Simulation summary

At the N12-SX level, AgBSe2 (P-1) shows an average electron effective mass of 0.38 m0.
At the MS-PBEl level, Bi₂PbCaAs₂O₁₂ (No. 5) shows an average electron effective mass of 0.68 m0.
According to GGA-PBEsol, SnMgCs₂Te₄ (No. 121) has an average electron effective mass of 0.41 m0.
At the LDA level, SrGeSe₃ (No. 12) shows an average electron effective mass of 0.17 m0.
At the rVV10 level, Au₂SnF₈ (No. 2) (remark: doubtful) shows an average electron effective mass of 4.32 m0.
At the r²SCAN+D4 level, LiCN₄H₂O (No. 2) (remark: doubtful) shows an average electron effective mass of 4.97 m0.
According to rVV10, UO2Cl2 (R-3m) (remark: doubtful) has an average electron effective mass of 8.93 m0.
According to HSE, SrCsTeF (No. 129) has an average electron effective mass of 0.92 m0.